First-principles data

Q: What does r2SCAN + T-matrix and Boltzmann transport give for a cobalt atom occupying a carbon lattice site (Co_C) in 3C-SiC (1E20 defects/cm3 of charge +1, Co shifted off its lattice site (interstitial-like, adjacent vacancy), phonon scattering by carriers not included) (remark: this method missed its lab check on dopants that give free carriers)?
A: The ⟨τ_ph-def⁻¹⟩ at 2 THz (mass difference only) is 0.20 ns⁻¹, the ⟨τ_ph-def⁻¹⟩ at 3 THz (mass difference only) is 1.3 ns⁻¹, the ⟨τ_ph-def⁻¹⟩ at 4 THz (mass difference only) is 5.5 ns⁻¹, the ⟨τ_ph-def⁻¹⟩ at 6 THz (mass difference only) is 77 ns⁻¹, the ⟨τ_ph-def⁻¹⟩ at 8 THz (mass difference only) is 130 ns⁻¹ and the ⟨τ_ph-def⁻¹⟩ at 12 THz (mass difference only) is 49 ns⁻¹.

Q: What does r2SCAN + T-matrix and Boltzmann transport give for a nitrogen atom occupying a germanium lattice site (N_Ge) in zinc-blende Ge₀.₅Si₀.₅ (ordered host, q = 0, spin moment 1 μ_B per defect, N relaxes away from the lattice site, n_def = 1 × 10²⁰ cm⁻³) (remark: this method missed its lab check; leaves out scattering by the defect's spin or reorientation; the real, disordered material conducts heat much less well)?
A: The ⟨τ_ph-def⁻¹⟩ at 0.5 THz (mass difference only) is 0.0062 ns⁻¹, the ⟨τ_ph-def⁻¹⟩ at 1 THz (mass difference only) is 0.098 ns⁻¹, the ⟨τ_ph-def⁻¹⟩ at 1.5 THz (mass difference only) is 0.50 ns⁻¹, the ⟨τ_ph-def⁻¹⟩ at 2 THz (mass difference only) is 1.7 ns⁻¹, the ⟨τ_ph-def⁻¹⟩ at 3 THz (mass difference only) is 14 ns⁻¹ and the ⟨τ_ph-def⁻¹⟩ at 4 THz (mass difference only) is 55 ns⁻¹.

Q: What does PBEsol (partly with r2SCAN force constants) + T-matrix and Boltzmann transport give for an arsenic atom occupying a boron lattice site (As_B) in zinc-blende BN (charge q = 0, n_def = 1×10²⁰ cm⁻³) (remark: the same calculation in r2SCAN missed its lab check; from a small supercell, whose images affect the defect strongly)?
A: The ⟨τ_ph-def⁻¹⟩ at 3 THz (mass difference only) is 0.80 ns⁻¹, the ⟨τ_ph-def⁻¹⟩ at 4 THz (mass difference only) is 3.3 ns⁻¹, the ⟨τ_ph-def⁻¹⟩ at 6 THz (mass difference only) is 45 ns⁻¹, the ⟨τ_ph-def⁻¹⟩ at 8 THz (mass difference only) is 500 ns⁻¹, the ⟨τ_ph-def⁻¹⟩ at 12 THz (mass difference only) is 94 ns⁻¹ and the ⟨τ_ph-def⁻¹⟩ at 16 THz (mass difference only) is 66 ns⁻¹.

Task: estimate the PBEsol (partly with r2SCAN force constants) + T-matrix and Boltzmann transport result for a zirconium atom occupying an indium lattice site (Zr_In) in ZnInGaO₄ [#160] (ordered structure, +1 charge state, defect concentration 1×10²⁰ cm⁻³, electron-phonon scattering neglected) (remark: the same calculation in r2SCAN missed its lab check on dopants that give free carriers; the change in the bonds probably reaches beyond the atoms calculated; the real, disordered material conducts heat much less well).
Answer: ⟨τ_ph-def⁻¹⟩ at 0.5 THz (mass difference only) 0.00070 ns⁻¹, ⟨τ_ph-def⁻¹⟩ at 1 THz (mass difference only) 0.011 ns⁻¹, ⟨τ_ph-def⁻¹⟩ at 1.5 THz (mass difference only) 0.064 ns⁻¹, ⟨τ_ph-def⁻¹⟩ at 2 THz (mass difference only) 0.18 ns⁻¹, ⟨τ_ph-def⁻¹⟩ at 3 THz (mass difference only) 11 ns⁻¹ and ⟨τ_ph-def⁻¹⟩ at 4 THz (mass difference only) 4.9 ns⁻¹

Q: What does HSE06 (partly with r2SCAN force constants) + T-matrix and Boltzmann transport give for a silicon atom occupying an oxygen lattice site (Si_O) in alpha-Al₂O₃ (1E20 defects/cm3 of charge +4, Si shifted off its lattice site (interstitial-like, adjacent vacancy), phonon scattering by carriers not included) (remark: the same calculation in r2SCAN missed its lab check on dopants that give free carriers)?
A: The ⟨τ_ph-def⁻¹⟩ at 2 THz (mass difference only) is 0.015 ns⁻¹, the ⟨τ_ph-def⁻¹⟩ at 3 THz (mass difference only) is 0.078 ns⁻¹, the ⟨τ_ph-def⁻¹⟩ at 4 THz (mass difference only) is 0.27 ns⁻¹, the ⟨τ_ph-def⁻¹⟩ at 6 THz (mass difference only) is 1.9 ns⁻¹, the ⟨τ_ph-def⁻¹⟩ at 8 THz (mass difference only) is 6.1 ns⁻¹ and the ⟨τ_ph-def⁻¹⟩ at 12 THz (mass difference only) is 22 ns⁻¹.

Task: estimate the r2SCAN + T-matrix and Boltzmann transport result for bismuth at a substitutional site (Bi_Si) in diamond cubic Si [#227] (q = +1, defect density 1×10²⁰ cm⁻³, without phonon-carrier scattering) (remark: this method missed its lab check on dopants that give free carriers).
Answer: ⟨τ_ph-def⁻¹⟩ at 1 THz (mass difference only) 1.6 ns⁻¹, ⟨τ_ph-def⁻¹⟩ at 1.5 THz (mass difference only) 15 ns⁻¹, ⟨τ_ph-def⁻¹⟩ at 2 THz (mass difference only) 210 ns⁻¹, ⟨τ_ph-def⁻¹⟩ at 3 THz (mass difference only) 140 ns⁻¹, ⟨τ_ph-def⁻¹⟩ at 4 THz (mass difference only) 75 ns⁻¹ and ⟨τ_ph-def⁻¹⟩ at 6 THz (mass difference only) 75 ns⁻¹

Q: What does HSE06 (partly with r2SCAN force constants) + T-matrix and Boltzmann transport give for a gold atom occupying a magnesium lattice site (Au_Mg) in MgO [#225] (q = -1, defect density 1×10²⁰ cm⁻³, without phonon-carrier scattering) (remark: the same calculation in r2SCAN missed its lab check on dopants that give free carriers)?
A: The ⟨τ_ph-def⁻¹⟩ at 2 THz (mass difference only) is 13 ns⁻¹, the ⟨τ_ph-def⁻¹⟩ at 3 THz (mass difference only) is 570 ns⁻¹, the ⟨τ_ph-def⁻¹⟩ at 4 THz (mass difference only) is 170 ns⁻¹, the ⟨τ_ph-def⁻¹⟩ at 6 THz (mass difference only) is 46 ns⁻¹, the ⟨τ_ph-def⁻¹⟩ at 8 THz (mass difference only) is 26 ns⁻¹ and the ⟨τ_ph-def⁻¹⟩ at 12 THz (mass difference only) is 22 ns⁻¹.

Task: estimate the PBEsol (partly with r2SCAN force constants) + T-matrix and Boltzmann transport result for a lithium atom occupying a gallium lattice site (Li_Ga) in beta-Ga₂O₃ (Ga_tet site, -2 charge state, n_def = 1×10²⁰ cm⁻³, scattering by free carriers not included) (remark: the same calculation in r2SCAN missed its lab check on dopants that give free carriers; the change in the bonds probably reaches beyond the atoms calculated; the longest shear waves are probably too slow).
Answer: ⟨τ_ph-def⁻¹⟩ at 1 THz (mass difference only) 0.069 ns⁻¹

Task: estimate the HSE06 (partly with r2SCAN force constants) + T-matrix and Boltzmann transport result for Ta on In's site in zinc-blende InP [F-43m] (charge +2, no free-carrier scattering, 1e20 defects/cm³) (remark: the same calculation in r2SCAN missed its lab check on dopants that give free carriers; from a small supercell, whose images affect the defect strongly).
Answer: ⟨τ_ph-def⁻¹⟩ at 0.5 THz (mass difference only) 0.016 ns⁻¹, ⟨τ_ph-def⁻¹⟩ at 1 THz (mass difference only) 0.45 ns⁻¹, ⟨τ_ph-def⁻¹⟩ at 1.5 THz (mass difference only) 8.9 ns⁻¹, ⟨τ_ph-def⁻¹⟩ at 2 THz (mass difference only) 24 ns⁻¹ and ⟨τ_ph-def⁻¹⟩ at 3 THz (mass difference only) 12 ns⁻¹

Q: What does r2SCAN + T-matrix and Boltzmann transport give for Y on C's site in C [Fd-3m] (charge -1, no free-carrier scattering, 1e20 defects/cm³) (remark: this method missed its lab check on dopants that give free carriers)?
A: The ⟨τ_ph-def⁻¹⟩ at 4 THz (mass difference only) is 2.7 ns⁻¹, the ⟨τ_ph-def⁻¹⟩ at 6 THz (mass difference only) is 29 ns⁻¹, the ⟨τ_ph-def⁻¹⟩ at 8 THz (mass difference only) is 410 ns⁻¹, the ⟨τ_ph-def⁻¹⟩ at 12 THz (mass difference only) is 160 ns⁻¹, the ⟨τ_ph-def⁻¹⟩ at 16 THz (mass difference only) is 67 ns⁻¹ and the ⟨τ_ph-def⁻¹⟩ at 24 THz (mass difference only) is 76 ns⁻¹.

Q: What does PBEsol (partly with r2SCAN force constants) + T-matrix and Boltzmann transport give for S on N's site in wurtzite AlN [P63mc] (charge +1, no free-carrier scattering, 1e20 defects/cm³) (remark: the same calculation in r2SCAN missed its lab check on dopants that give free carriers)?
A: The ⟨τ_ph-def⁻¹⟩ at 2 THz (mass difference only) is 0.062 ns⁻¹, the ⟨τ_ph-def⁻¹⟩ at 3 THz (mass difference only) is 0.34 ns⁻¹, the ⟨τ_ph-def⁻¹⟩ at 4 THz (mass difference only) is 1.2 ns⁻¹, the ⟨τ_ph-def⁻¹⟩ at 6 THz (mass difference only) is 12 ns⁻¹, the ⟨τ_ph-def⁻¹⟩ at 8 THz (mass difference only) is 18 ns⁻¹ and the ⟨τ_ph-def⁻¹⟩ at 12 THz (mass difference only) is 15 ns⁻¹.

Q: What does PBEsol (partly with r2SCAN force constants) + T-matrix and Boltzmann transport give for Sn on Zn's site in wurtzite ZnO [P63mc] (charge +2, no free-carrier scattering, 1e20 defects/cm³) (remark: the same calculation in r2SCAN missed its lab check on dopants that give free carriers; the change in the bonds probably reaches beyond the atoms calculated)?
A: The ⟨τ_ph-def⁻¹⟩ at 1.5 THz (mass difference only) is 1.0 ns⁻¹, the ⟨τ_ph-def⁻¹⟩ at 2 THz (mass difference only) is 5.9 ns⁻¹, the ⟨τ_ph-def⁻¹⟩ at 3 THz (mass difference only) is 20 ns⁻¹ and the ⟨τ_ph-def⁻¹⟩ at 4 THz (mass difference only) is 14 ns⁻¹.